DFT results

We ran r2SCAN+rVV10 on Nb<sub>6</sub>AuIn in P4/mmm, no. 123 (partner: Zn(0001), face: (1 1 0)) and found that its r2SCAN+rVV10 work of adhesion W<sub>ad</sub> with Zn(0001) is 3.25 J m-2 and its wetting ratio W<sub>ad</sub>/2γ with Zn(0001) (r²SCAN+rVV10) is 2.73.

We ran r2SCAN+rVV10 on cubic SrO(100) deposited on pyrochlore Gd<sub>2</sub>Ti<sub>2</sub>O<sub>7</sub>(100) and found that its work of interfacial separation is 0.832 J m-2, its minimum atom–atom distance between film and substrate is 1.91 Å and its potential step due to the interface dipole is -1.87 eV.